HSE03 predicts that RbNaCdSe2 (I-4m2) (on the lattice of RbNaCdS2) has a calculated minimum vertical band gap of 1.916 eV.
AM05+SOC gives Ta (Im3̄m, No. 229) (uniaxially strained by +2.4% along [111], zero transverse strain) a mean density of states in a window of roughly ±0.2 eV centred on EF of 1.417 states/eV per atom, a Fermi-surface average of vF of 5.679 10⁵ m/s, an E_strain of 8.752 meV/atom and a uniaxial tensile stress (negative in compression) of 6.743 GPa.
HSE06 hybrid DFT gives PdV₃N (Pm3̄m, No. 221) (remark: without LO-TO splitting) a highest-frequency Γ mode without LO–TO splitting of 745 cm-1.
r2SCAN meta-GGA gives CuRhTe₄ (P2/m, No. 10) (-0.8% [100] uniaxial strain) a maximum first-shell Cu–neighbour separation r_max of 3.101 angstrom and an average transverse strain of 0.104 %.